Computed values

| formula | system | method | remark | equilibrium charge state for EF = E_VBM of a-InGaZnO4 [e] | stable charge state at the CBM of amorphous InGaZnO4 [e] |
|---|---|---|---|---|---|
| V_O near the a-Al2O3/a-InGaZnO4 interface | 6.4 Å into the amorphous InGaZnO4 from interface 1 | TASK | one site in one model; shallow levels aren't counted; the defect moves or rebonds away from this site; a lower structure may be missing | 2 | 0.00 |
| N-for-O substitution with extra F near the interface of a-SiO2 capping a-InGaZnO4 (model 2) | 3.5 Å into the amorphous InGaZnO4 from interface 1 | TASK | one site in one model; shallow levels aren't counted; includes a wider rearrangement of the stack | 4 | -2 |